Simulation summary

compound  symmetry  functional  result
rhombohedral BaGeF6(10-10) on a rhombohedral BaSiF6(10-10) substrate, fit 2  -  r2SCAN+rVV10  ideal work of separation 1.02 J/m²; minimum atom–atom distance between film and substrate 2.71 Å; interface dipole barrier 0.166 eV
BeSr2Si2O7  P-421m, #113  DFT-r2SCAN  formation energy per atom -3.22 eV/atom
In0.1875Ga0.8125As0.5625P0.4375–In0.5Al0.3125Ga0.1875P heterointerface, coherently strained to (001)-oriented GaAs  -  HSE06 + spin-orbit coupling  conduction band offset of the second layer with respect to the first layer 0.178 eV; valence band offset of the first layer with respect to the second layer 0.498 eV; computed E_g(first layer) 1.52 eV; computed E_g(second layer) 2.20 eV
Nb2LuRb2CsO8 (01-12) surface  P-3m1, #164  DFT-r2SCAN  surface formation energy 0.45 J/m²
monoclinic Pt3Si(110) on a cubic BeS(110) substrate  -  r2SCAN+rVV10  minimum atom–atom distance between film and substrate 2.32 Å; interface dipole barrier 0.560 eV
CrB-type TaB(111) on an orthorhombic NbB(111) substrate  -  r2SCAN+rVV10  ideal work of separation 7.12 J/m²; minimum atom–atom distance between film and substrate 1.89 Å; contact potential difference (CPD) 0.190 eV
cubic NaCl(100)/ReO3-type ScF3(100) heterointerface  -  r2SCAN+rVV10 with HSE06 band edges  valence band offset of the film with respect to the substrate 2.44 eV; conduction band offset of the film with respect to the substrate 0.330 eV
GaAsSb (Sb fraction 0.75)–In0.1875Al0.8125As0.75Sb0.25 heterointerface, coherently strained to (001)-oriented In0.75Al0.25As  -  HSE06 + spin-orbit coupling  conduction band offset of the second layer with respect to the first layer 0.329 eV; valence band offset of the first layer with respect to the second layer 0.608 eV; computed E_g(first layer) 0.579 eV; computed E_g(second layer) 1.52 eV